Computed values

Compound, Space group, Functional, Mean bond length between the Zr site and its 6 nearest neighbours [Å]
WZrS2Se2, "Pm, monoclinic", r2SCAN+D3(BJ), 2.613
ZrSnS4, "C2/m, monoclinic", PBE+D3(BJ), 2.574
ordered ZrS0.75Se0.75Te0.5, "Pm, monoclinic", PBE+D3(BJ), 2.690
HfZr3O8, P2, GGA-PBE, 2.124